First-principles data

TASK gives an In vacancy near the interface of pseudomorphic In0.5Ga0.5As on InP(001) (6.7 Å deep in InP, measured from interface 1, 4-fold coordinated by P) (remark: one site in one model; a metastable level in HSE06; the defect moves or rebonds away from this site; not converged with the cell's size; the same calculation in HSE06 missed its lab check) a thermodynamic charge-state transition energy (0/-1) from the valence band top of In0.5Ga0.5As of 0.76 eV.